Simulation summary

Compound & Space group & Method & Result & measured \\
\hline
thorium oxysulfide & P4/nmm & HSE06 & clamped-ion dielectric permittivity ε(∞) 6.32; n 2.51; birefringence Δn 0.073; optical reflectivity at photon energies below E$_{g}$ 0.186; optical polarizability 8.18 Å³ per formula unit & - \\
beta-GaS & P63/mmc & HSE06 & clamped-ion dielectric permittivity ε(∞) 5.70; n 2.39; birefringence Δn 0.330; optical reflectivity at photon energies below E$_{g}$ 0.168; optical polarizability 6.29 Å³ per formula unit & electronic permittivity 5.3 (hexagonal, along c), refractive index 2.715 (at 633 nm) \\
NiNF & P-3m1 & HSE06 & clamped-ion dielectric permittivity ε(∞) 4.51; n 2.12; birefringence Δn 0.386; optical reflectivity at photon energies below E$_{g}$ 0.129; optical polarizability 3.77 Å³ per formula unit & - \\
NiMnP2O7 & C2 & r²SCAN+U and HSE06 & clamped-ion dielectric permittivity ε(∞) 3.01; ε$_{ion}$ 6.77; n 1.74; birefringence Δn 0.022; optical reflectivity at photon energies below E$_{g}$ 0.072; optical polarizability 11.5 Å³ per formula unit & - \\
hexagonal Nd$_3$CuGeS$_7$ & P6$_3$ & HSE06 & clamped-ion dielectric permittivity ε(∞) 6.57; n 2.56; birefringence Δn 0.050; optical reflectivity at photon energies below E$_{g}$ 0.192; optical polarizability 40.9 Å³ per formula unit & - \\
Sc$_{2}$BaGe$_{3}$O$_{10}$ & P2$_{1}$/m & HSE06 & clamped-ion dielectric permittivity ε(∞) 3.35; n 1.83; birefringence Δn 0.049; optical reflectivity at photon energies below E$_{g}$ 0.086; optical polarizability 22.3 Å³ per formula unit & - \\
Hf$_{2}$ON$_{2}$ & P1 & r2SCAN & clamped-ion dielectric permittivity ε(∞) 6.46; ε$_{ion}$ 17.8; n 2.54; birefringence Δn 0.040; optical reflectivity at photon energies below E$_{g}$ 0.190; optical polarizability 9.78 Å³ per formula unit & - \\
Ba2Co2ClF7 & P21/m & r²SCAN+U and HSE06 & clamped-ion dielectric permittivity ε(∞) 2.55; ε$_{ion}$ 7.34; n 1.60; birefringence Δn 0.050; optical reflectivity at photon energies below E$_{g}$ 0.053; optical polarizability 15.5 Å³ per formula unit & - \\